Computed values

Formula & Symmetry & System & Functional & Result \\
\hline
LiAgSiF6 & P-31c & - & r2SCAN+rVV10 & volumetric mass density 3.93 g/cm³; energy relative to the most stable decomposition products 21 meV/atom; crystal binding energy relative to isolated atoms 4.59 eV atom⁻¹ \\
Ni3P-type Ta$_{3}$Ge & - & Be interstitial ($\mathrm{Be_{i}}$) & r2SCAN & lattice volume expansion due to a single beryllium interstitial 8.6 Å³; difference in total cell magnetic moment (with minus without one interstitial Be atom) 0.00 μ_B \\
zirconium tantalum selenide Zr$_{3}$TaSe$_{8}$ & P$\bar{3}$m1 & - & r2SCAN+D4 & net magnetization 0.00 μB per atom \\
BaPd5Sn3 & Cmcm & (130) surface & r2SCAN & specific surface energy 0.97 J/m2 \\
intermetallic Nb$_{13}$Sn$_{3}$ & Pmmm & no spin & r2SCAN & ΔH$_{f}$ -0.19 eV atom⁻¹ \\
magnesium cadmium zinc sulfide Mg$_{2}$CdZnS$_{4}$ & Pmn2$_{1}$ & - & r2SCAN+rVV10 & computed bandgap 2.98 eV \\
lanthanum yttrium oxide La$_{3}$YO$_{6}$ & R$\bar{3}$ & - & G0W0 from r2SCAN & computed electronic energy gap E$_{g}$ in the G0W0 approximation 6.13 eV \\
CaGa2Al2 & I4/mmm & - & r2SCAN & net magnetization 0.00 μB per atom \\
ordered ZnTe$_{0.25}$Se$_{0.75}$ & I$\bar{4}$2m & (110) surface, against: ZnTe & band alignment in G0W0 (on r2SCAN's bands) & G0W0 ionization potential 6.64 eV; G0W0 electron affinity 4.11 eV; conduction-band discontinuity ΔE$_{C}$ with respect to ZnTe (one-shot GW) -0.56 eV; G0W0 valence band offset (hole barrier) from ZnTe 0.46 eV; minimum carrier injection barrier from ZnTe in G0W0 -0.56 eV \\
yttrium nickel aluminum germanide YNiAl$_{4}$Ge$_{2}$ & R$\bar{3}$m & - & PBEsol & ΔH$_{f}$ -0.51 eV atom⁻¹ \\
platinum bismuth antimonide PtBiSb & P2$_{1}$3 & - & r2SCAN+rVV10 & volumetric mass density 12.11 g/cm³; energy relative to the most stable decomposition products 10 meV/atom; crystal binding energy relative to isolated atoms 4.21 eV atom⁻¹; DOS at the Fermi level 0.17 per eV per atom \\
barium tin oxide Ba$_{2}$Sn$_{3}$O$_{8}$ & C2/m & (22$\bar{1}$) surface & r2SCAN & specific surface energy 0.87 J/m2 \\
C40 tungsten disilicide & - & - & the study of doping limits (r2SCAN, against HSE06's band edges) & upper limit of the Fermi level under n-type doping, measured down from the CBM 0.36 eV; p-type doping limit above the VBM -2.07 eV; lower of the two doping limits, each measured into the gap from its band edge -2.07 eV \\
PbPrRh$_{2}$ & Pmma, orthorhombic & (001) slab & the study of adsorption in the RPA (on RPBE's orbitals and structures) & RPA energy of atop CO relative to its most stable non-atop site -0.07 eV \\
FeCo5Ge3 & P63/mcm & - & r2SCAN & G-modulus 57 GPa; modulus of elasticity 155 GPa \\
Mn$_{2}$Sb$_{3}$O$_{6}$Br & P2/c & (010) surface & the study of adsorption in HSE06+D4 (starting from r2SCAN's structures) & ΔE$_{ads}$(CO) at the HSE06-D4 level -0.07 eV \\
CdIn$_{4}$Sb$_{4}$Se & R3m & Cl interstitial ($\mathrm{Cl_{i}}$) & the study of a defect (r2SCAN+rVV10, against HSE06's band edges) & defect formation energy at mid-gap under the most favorable growth conditions 1.39 eV; interstitial formation energy at mid-gap (elemental reference) -0.48 eV \\
barium strontium oxide Ba$_{3}$Sr$_{4}$O$_{7}$ & R$\bar{3}$m & - & G0W0 with spin-orbit coupling & computed bandgap 4.70 eV \\
Bi$_{6}$TeO$_{12}$ & R$\bar{3}$ & - & r2SCAN & net magnetization 0.00 μB per atom \\
CdGaSbS & Pca2$_{1}$ & - & HSE06 & computed minimum direct band gap 1.40 eV; computed fundamental gap including spin–orbit effects 1.27 eV \\
Sr$_{2}$AlSbO$_{6}$ & Fm$\bar{3}$m & - & HSE06 & computed minimum direct band gap 4.13 eV \\
Te$_{4}$O$_{9}$ & R$\bar{3}$ & - & r2SCAN+rVV10 & G-modulus 30 GPa; modulus of elasticity 76 GPa \\
SrGaGeH & P3m1 & (11$\bar{2}$0) surface & r2SCAN+rVV10 & specific surface energy 0.99 J/m2 \\
stannite-type Cu$_{2}$HgGeS$_{4}$ & - & - & r2SCAN & bulk modulus 77 GPa \\